DFT results

We ran DFT (PBEsol) on a substitutional cadmium impurity at the silver site in AgCu3I4 [P-43m, No. 215] (1 in 4) and found that its net spin magnetic moment per cell is 0.926 Bohr magnetons and its largest on-site spin moment is 0.169 Bohr magnetons. We ran PBEsol+D3(BJ) on ordered AlP0.5As0.25Sb0.25 (11-20) [R3m, No. 160] (4.1 Å film) and found that its IP is 5.64 eV. We ran DFT (PBEsol) on a substitutional bismuth impurity at the silicon site in PdPtGeSi [Pmn2_1, No. 31] (25% Bi) and found that its DOS near E_F (about ±0.4 eV) is 0.332 states/eV per atom. We ran DFT (LDA) on the (11-20) surface of ZrSiC2 [P3m1] (6.6 Å film) and found that its calculated energy band gap is 0.19 eV. When Ga3AsP2O12 [C2] is calculated with DFT (PBEsol) (remark: doubtful), the directionally averaged hole effective mass (harmonic mean) is 3.561 mₑ. When a neutral copper vacancy in Al2CuAg [P2/m, No. 10] (32-atom cell, from the pure elements) is calculated with DFT (r2SCAN), the defect formation energy is 0.68 eV. We ran DFT (PBEsol) on neutral interstitial argon in wurtzite HgS (36-atom cell) and found that its maximum change in position of a host atom is 0.280 Å. We ran EAM (force field) on Cu5Ni (010) [Cmmm, No. 65] (15.9 Å film) and found that its surface formation energy is 1.50 J m-2. When a substitutional aluminum impurity at the hafnium site in ordered Ti0.5Hf0.5Se2 [P-3m1, No. 164] (1 in 4) is calculated with rev-vdW-DF2, the substitutional energy is 2.33 eV. When Al12W (001) [Im-3, No. 204] (11.4 Å film) is calculated with DFT (PBEsol) (remark: doubtful: it includes the strain energy of another functional's geometry), the surface formation energy is 1.44 J m-2. When the (11-20) surface of PtCoOSe [R3m] (4.6 Å film) is calculated with DFT (PBEsol), the DOS near E_F (about ±0.2 eV) is 0.931 states/eV per atom. We ran vdW-DF-C09 on Na2NBr [P-6m2, No. 187] and found that its DOS near E_F (about ±0.4 eV) is 0.317 states/eV per atom. We ran DFT (PBEsol) on Pd3Ti2 (001) [Cmcm, No. 63] (9.3 Å film) (remark: doubtful: it includes the strain energy of another functional's geometry) and found that its surface formation energy is 1.76 J m-2. We ran DFT (PBEsol) on a slab cut parallel to the (001) plane of AuPd (about 12 Å thick ({111} on the underlying cubic axes), with Ni for the outermost Pd) and found that its average nearest-neighbor distance is 2.674 Å, its vertical height h between the lowest and highest atoms is 9.174 Å and its nearest-neighbor distance between a substituted site and the rest of the film is 2.599 Å. When L11 PtCo (10-10) (5.5 Å film) is calculated with PET-OMat-S (machine-learned potential), the surface formation energy is 2.13 J m-2. When the (001) surface of Sr2AuC [Cmcm] (5.0 Å film) is calculated with DFT (PBE), the surface formation energy is 0.63 J m-2. We ran HSE06@PBE on ordered Cd0.5Zn0.5S (11-20) [P3m1, No. 156] (3.9 Å film) and found that its conduction band minimum below the vacuum level is 3.28 eV. When ordered K0.8Na0.2Cl (010) [Immm, No. 71] (9.2 Å film) is calculated with HSE06@PBE, the IP is 7.26 eV. We ran optB86b-vdW on a substitutional iridium impurity at the platinum site in Cu3Au-type Cu3Pt (1 in 8) and found that its DOS near E_F (about ±0.4 eV) is 0.479 states/eV per atom. We ran DFT (PBEsol) on VCu3SeS3 [R3m, No. 160] (remark: doubtful: it includes the strain energy of another functional's geometry) and found that its mixing enthalpy with respect to P-43m Cu3VS4 and P-43m Cu3VSe4 is -2.322 meV per atom. We ran LDA+U on TiGeO4 (010) [Cmmm, No. 65] (16.1 Å film) (remark: doubtful: it includes the strain energy of another functional's geometry) and found that its surface formation energy is 1.45 J m-2. We ran DFT (PBE) on a substitutional niobium impurity at the tantalum site in TaBaS3 [P6_3/mmc, No. 194] (16.7% Nb) (remark: doubtful) and found that its DOS near E_F (about ±0.4 eV) is 0.270 states/eV per atom. When a neutral lanthanum vacancy in YLaO3 [Cm, No. 8] (under +4.5% of biaxial strain in the (10-10) plane, 30-atom cell, from the pure elements) is calculated with DFT (PBE), the defect formation energy is 11.66 eV. When a neutral Al-on-In antisite in In2GaAlO6 [P-6m2] (40-atom cell, from the pure elements) is calculated with PET-OMat-S+D3(BJ) (machine-learned potential), the defect formation energy is -2.83 eV.